{"formula": "hydroxylated monoclinic HfO2 (-111) facet with 2.3 terminal OH and 2.3 μ-OH groups per nm²", "case": "Hf atom (in C16H41HfN4; bonded to 4 N, and to O of the surface) of reacted Hf(NEt2)4 (turned into C16H41HfN4 (with H from the slab, on O)), adsorption density 0.57 nm⁻²", "xc": "PBEsol ΔSCF on r2SCAN+rVV10 geometries", "remark": "its lab check passed, but had no case like this; other products may be lower; less sure for a transition metal in a compound", "Hf 4f7/2 binding energy shift relative to the substrate peak [eV]": -1.21}